Compound	Case	Functional	Remark	Result
a-InGaZnO₄ (cooling rate 3 K/ps)	In atom (bonded to 6 O; 3.25 Å from the defect) at an O vacancy (charge +2; the missing O was bonded to 3 Ga; nearest metals Ga at 1.7 Å, Ga at 2.1 Å, Ga at 2.7 Å, Ga at 2.7 Å and In at 3.3 Å)	DFT-r2SCAN	such values missed their lab check, which had only other elements; a learned potential made the glass; includes a lasting rearrangement of the glass	¹¹⁵In NQCC (C_Q) -138 MHz; asymmetry parameter η of the electric field gradient tensor 0.45
amorphous In₂O₃	In atom (bonded to 5 O; 3.90 Å from the defect) at an O vacancy holding two H (charge +2; as one H on metal and a hydroxyl; the missing O was bonded to 4 In; nearest metals In at 2.0 Å, In at 2.3 Å, In at 2.4 Å, In at 3.0 Å and In at 3.7 Å)	HSE06 on r²SCAN geometries	such values missed their lab check, which had only other elements; a learned potential made the glass; the sign means little, as η is near 1	¹¹⁵In NQCC (C_Q) -138 MHz
amorphous oxide with a metal composition of In:Ga:Zn = 2:1:1	In atom (bonded to 5 O; 3.18 Å from the defect) at interstitial H (charge +1; as a hydroxyl; nearest metals Zn at 2.5 Å, In at 2.7 Å, In at 2.8 Å, In at 3.2 Å and In at 3.2 Å)	LAK on r²SCAN geometries	such values missed their lab check, which had only other elements; a learned potential made the glass	¹¹⁵In NQCC (C_Q) -104 MHz
amorphous oxide with a metal composition of In:Ga:Zn = 3:1:2	In atom (bonded to 6 O at 2.05 to 2.36 Å), undefected host, quenched structure no. 2	HSE06 on r²SCAN geometries	such values missed their lab check, which had only other elements; a learned potential made the glass	¹¹⁵In NQCC (C_Q) -245 MHz
amorphous In-Ga-Zn oxide (In:Ga:Zn = 1:1:2)	In atom (bonded to 5 O; 3.82 Å from the defect) at interstitial H (charge +1; as a hydroxyl; nearest metals Ga at 2.3 Å, Zn at 2.4 Å, Ga at 2.7 Å, Zn at 2.9 Å and Ga at 3.6 Å)	HSE06 on r²SCAN geometries	such values missed their lab check, which had only other elements; a learned potential made the glass	¹¹⁵In NQCC (C_Q) -330 MHz
amorphous In-Ga-Zn oxide (In:Ga:Zn = 2:1:2)	In atom (bonded to 6 O at 2.07 to 2.56 Å), defect-free, quenched sample 1	HSE06 on r²SCAN geometries	such values missed their lab check, which had only other elements; a learned potential made the glass	¹¹⁵In NQCC (C_Q) -240 MHz
amorphous In-Ga-Zn oxide (In:Ga:Zn = 4:1:1)	In atom (bonded to 6 O at 2.12 to 2.33 Å), defect-free, quenched sample 2	DFT-r2SCAN	such values missed their lab check, which had only other elements; a learned potential made the glass	¹¹⁵In NQCC (C_Q) 145 MHz; asymmetry parameter η of the electric field gradient tensor 0.55
amorphous In-Ga oxide (In:Ga = 3:1)	In atom (bonded to 5 O at 2.02 to 2.34 Å), defect-free, quenched sample 1	HSE06 on r²SCAN geometries	such values missed their lab check, which had only other elements; a learned potential made the glass	¹¹⁵In NQCC (C_Q) -182 MHz
amorphous oxide with a metal composition of In:Ga:Zn = 1:1:4	In atom (bonded to 5 O; 3.95 Å from the defect) at an O vacancy holding one H (charge +1; as H on metal; the missing O was bonded to 1 In and 3 Zn; nearest metals Zn at 1.9 Å, Zn at 1.9 Å, Zn at 1.9 Å, In at 2.4 Å and Zn at 3.4 Å)	HSE06 on r²SCAN geometries	such values missed their lab check, which had only other elements; a learned potential made the glass	¹¹⁵In NQCC (C_Q) 135 MHz
amorphous oxide with a metal composition of In:Ga:Zn = 1:2:1	In atom (bonded to 5 O; 3.27 Å from the defect) at an O vacancy holding two H (charge +2; as one H on metal and a hydroxyl; the missing O was bonded to 1 In, 2 Ga and 1 Zn; nearest metals Zn at 1.8 Å, In at 2.0 Å, Ga at 2.4 Å, Ga at 2.8 Å and Ga at 3.2 Å)	HSE06 on r²SCAN geometries	such values missed their lab check, which had only other elements; a learned potential made the glass; includes a lasting rearrangement of the glass	¹¹⁵In NQCC (C_Q) 174 MHz
amorphous oxide with a metal composition of In:Ga:Zn = 5:1:3	In atom (bonded to 6 O; to 5 O without the defect; 2.98 Å from the defect) at interstitial H (charge +1; as a hydroxyl; nearest metals In at 2.5 Å, In at 2.5 Å, In at 3.0 Å, In at 3.0 Å and In at 3.0 Å)	HSE06 on r²SCAN geometries	such values missed their lab check, which had only other elements; a learned potential made the glass; the sign means little, as η is near 1	¹¹⁵In NQCC (C_Q) 157 MHz
amorphous In-Zn oxide (In:Zn = 1:1)	In atom (bonded to 6 O at 2.15 to 2.26 Å), defect-free, quenched sample 1	LAK on r²SCAN geometries	such values missed their lab check, which had only other elements; a learned potential made the glass	¹¹⁵In NQCC (C_Q) -156 MHz
amorphous In-Ga-Zn oxide (In:Ga:Zn = 1:4:1)	In atom (bonded to 5 O; to 6 O without the defect; 3.71 Å from the defect) at interstitial H (charge -1; as a hydroxyl; nearest metals Ga at 2.4 Å, Ga at 2.5 Å, Ga at 2.9 Å, In at 3.1 Å and Ga at 3.3 Å)	LAK on r²SCAN geometries	such values missed their lab check, which had only other elements; a learned potential made the glass; metals trap two of the electrons, and in HSE06 such forms are almost never as stable as charge +1	¹¹⁵In NQCC (C_Q) 248 MHz
amorphous indium-gallium oxide (1:1 In:Ga)	In atom (bonded to 4 O at 2.02 to 2.09 Å), undefected host, quenched structure no. 1	DFT-r2SCAN	such values missed their lab check, which had only other elements; a learned potential made the glass	¹¹⁵In NQCC (C_Q) 257 MHz; asymmetry parameter η of the electric field gradient tensor 0.33
amorphous indium-gallium oxide (2:1 In:Ga)	In atom (bonded to 7 O; to 6 O without the defect; 3.98 Å from the defect) at an O vacancy (charge 0; the missing O was bonded to 2 In and 1 Ga; nearest metals In at 1.5 Å, In at 1.8 Å, Ga at 1.9 Å, Ga at 3.5 Å and In at 3.6 Å)	DFT-r2SCAN	such values missed their lab check, which had only other elements; a learned potential made the glass	¹¹⁵In NQCC (C_Q) -251 MHz; asymmetry parameter η of the electric field gradient tensor 0.66
amorphous In-Zn oxide (In:Zn = 1:5)	In atom (bonded to 5 O at 2.04 to 2.20 Å), defect-free, quenched sample 2	LAK on r²SCAN geometries	such values missed their lab check, which had only other elements; a learned potential made the glass	¹¹⁵In NQCC (C_Q) -103 MHz